At the r²SCAN level, Ag on Al's site in YAl3N4 (space group Cm) (an ordered alloy, on the 2a site with 4 N neighbours at a mean 1.96 Å) shows a nearest-neighbour distance d$_{NN}$ of Ag (neighbour: N), charge +4 of 2.13 Å, an Ag displacement from the ideal lattice site, charge state +4 of 0.70 Å, a nearest-neighbour distance d$_{NN}$ of Ag (neighbour: N), charge +3 of 2.20 Å, an Ag displacement from the ideal lattice site, charge state +3 of 0.87 Å, a nearest-neighbour distance d$_{NN}$ of Ag (neighbour: N), charge 0 of 2.27 Å and an Ag displacement from the ideal lattice site, charge state 0 of 0.14 Å.